According to r2SCAN+rVV10, the reaction Ga* + 3 F* + 3 CF3COOH(g) → Ga vacancy + Ga(CF3COO)3(g) + 3 HF(g) at a top Ga atom (originally bonded to 5 F) on GaF3(01-12) surface at its five-coordinated site (lateral cell area of 2.01 nm²) (remark: this method missed its lab check on which materials etch) has an overall reaction energy, normalised to the number of atoms removed of 4.20 eV.